First-principles data

crystal, space group, method, remark, result
Sr₂LaMoO₆, C2/m, r2SCAN+U, has imaginary modes, frequency of the most unstable phonon mode -69 cm^-1; maximum phonon frequency 752 cm^-1
Sr4FeSbO8, Cmmm, r2SCAN+U, has imaginary modes, frequency of the most unstable phonon mode -18 cm^-1; maximum phonon frequency 780 cm^-1
La₃Al₂VO₉, C2/m, r2SCAN+U, has imaginary modes, frequency of the most unstable phonon mode -157 cm^-1; maximum phonon frequency 805 cm^-1
KGd(SeO4)2, P-3m1, DFT (r2SCAN), has imaginary modes, frequency of the most unstable phonon mode -43 cm^-1; maximum phonon frequency 987 cm^-1; highest zone-centre LO frequency 984 cm^-1
Ba8CaB6N12, Pm-3m, DFT (r2SCAN), has imaginary modes, frequency of the most unstable phonon mode -15 cm^-1; maximum phonon frequency 1758 cm^-1; highest zone-centre LO frequency 1739 cm^-1
SrSn₂Te₃, Immm, r2SCAN+rVV10, has imaginary modes, frequency of the most unstable phonon mode -39 cm^-1; maximum phonon frequency 164 cm^-1; highest zone-centre LO frequency 164 cm^-1
CuZnNiF6, P42nm, r2SCAN+U, has imaginary modes, frequency of the most unstable phonon mode -25 cm^-1; maximum phonon frequency 550 cm^-1; highest zone-centre LO frequency 541 cm^-1
BaCu₂RhF₈, C2/m, DFT (r2SCAN), has imaginary modes, frequency of the most unstable phonon mode -55 cm^-1
VOBr2, Immm, r2SCAN+U+rVV10, has imaginary modes, frequency of the most unstable phonon mode -344 cm^-1; maximum phonon frequency 858 cm^-1; highest zone-centre LO frequency 658 cm^-1
Hf₆PtAl₂, P6̄2m, DFT (r2SCAN), has imaginary modes, frequency of the most unstable phonon mode -39 cm^-1; maximum phonon frequency 318 cm^-1
Ni₃SnS₄, C2, DFT (r2SCAN), has imaginary modes, frequency of the most unstable phonon mode -50 cm^-1
KSbI4, C2/m, r2SCAN+rVV10, has imaginary modes, frequency of the most unstable phonon mode -8 cm^-1; maximum phonon frequency 165 cm^-1; highest zone-centre LO frequency 165 cm^-1